First-principles data

## underdense amorphous InGaZnO₄ of density 4.75 g/cm³, O atom (neighbours Ga at 1.85 Å (which has 4 O), Zn at 1.94 Å (4 O), In at 2.17 Å (5 O), In at 2.31 Å (5 O)), no defects, quench #4
r²SCAN ΔSCF results
remark: not checked against measurements; a learned potential made the glass
core-level O 1s binding-energy shift (relative to its element's mean in the defect-free film): 0.40 eV